Calculated properties

r2SCAN+rVV10 run on intermetallic GdMg3 (space group Fm-3m) finished: ΔEf = -0.10 eV per atom
r2SCAN+U run on copper nickel fluoride CuNiF6 (space group P-1) finished: calculated smallest valence-to-conduction band separation at the same k-point = 0.77 eV
hybrid DFT (HSE06) run on BF3 (trifluoroborane) (space group P6_3/m) finished: calculated smallest valence-to-conduction band separation at the same k-point = 11.07 eV
r2SCAN+rVV10 run on rubidium barium bromide Rb2BaBr4 (space group I-42d) finished: ΔEf = -2.23 eV per atom
DFT (r2SCAN) run on intermetallic Ca2Ag3Zn14 (space group R3m) finished: density ρ = 7.02 g cm⁻³, atomisation energy per atom = 1.95 eV per atom, N(EF) = 0.30 per eV per atom
r2SCAN+rVV10 run on BaBi2O4Cl (space group P4/mmm) finished: mean atomic volume = 18.7 Å^3/atom
DFT (r2SCAN) run on CmBO3 (space group P21/m) finished: largest atom-resolved magnetic moment = 6.42 μ_B, saturation magnetisation μ_0M_s = 0.00 T, energy change from FM to the most stable non-FM ordering = -5 meV per magnetic atom
DFT (r2SCAN) run on thallium silver copper fluoride TlAgCu2F6 (space group P4/nbm) finished: calculated smallest valence-to-conduction band separation at the same k-point = 1.38 eV
hybrid DFT (HSE06) run on potassium barium niobium oxide KBa2Nb3O10 (space group I4mm) finished: calculated smallest valence-to-conduction band separation at the same k-point = 2.93 eV
G0W0@r2SCAN run on NaScP2Se6 (space group P-31c), gap: G0W0, wavelength: 365, thickness: 500 finished: calculated Eg (G0W0, target gap for shifting the spectrum) = 3.59 eV
HSEsol run on ScHS (space group P6_3/mmc) finished: mean atomic volume = 12.2 Å^3/atom
DFT (r2SCAN) run on potassium tantalum selenide KTaSe3 (space group P2_1) finished: mean atomic volume = 28.5 Å^3/atom
hybrid DFT (HSE06) run on LiBeBO3 (space group C222) finished: calculated band gap = 8.62 eV
r2SCAN+rVV10 run on Cs3BiCl6 (cesium hexachlorobismuthate(III)) (space group P4_2/m) finished: density ρ = 4.04 g cm⁻³, signed distance to the hull of all other phases (positive above) = -22 meV atom⁻¹, atomisation energy per atom = 3.26 eV per atom [experiment: Cs3BiCl6 (C2/c): density = 3.64 g/cm³ (298 K)]
DFT (PBE) run on intermetallic CaAgBi (space group P6_3mc) finished: net spin moment = 0.00 μB/atom
DFT (r2SCAN) run on intermetallic NiPd3Zn (space group I4mm) finished: ΔEf = -0.25 eV per atom
DFT (r2SCAN) run on cerium magnesium aluminum carbide CeMg3Al3C3 (space group R-3m) finished: mean atomic volume = 15.6 Å^3/atom
the RPA on formation and cohesion (on PBEsol's orbitals) run on SrZn2P2 (space group P-3m1) finished: formation energy from exact exchange plus RPA correlation (EXX+RPA) = -0.81 eV per atom, RPA cohesive energy = 2.88 eV per atom
r2SCAN+U+rVV10 run on MnPO4 (manganic phosphate) (space group P2_1/c) finished: density ρ = 3.07 g cm⁻³, signed distance to the hull of all other phases (positive above) = 84 meV atom⁻¹ [experiment: MnPO4 (purpurite, Pnma): density = 3.4 g/cm³]
PBE+D3 run on H2Cl2O5 (space group P1) finished: net spin moment = 0.00 μB/atom
DFT (r2SCAN) run on Mg2VO3 (space group Imm2) finished: ΔEf = -2.71 eV per atom
DFT (PBEsol) run on yttrium nickel silicide YNiSi (space group Pnma) finished: ΔEf = -0.88 eV per atom
DFT (r2SCAN) run on intermetallic Ti2Co3IrBe2 (space group Pn-3m) finished: density ρ = 8.75 g cm⁻³, signed distance to the hull of all other phases (positive above) = 35 meV atom⁻¹, atomisation energy per atom = 5.24 eV per atom, N(EF) = 0.17 per eV per atom
DFT (r2SCAN) run on cesium palladium bismuth phosphide Cs2PdBiP (space group Ama2) finished: ΔEf = -0.55 eV per atom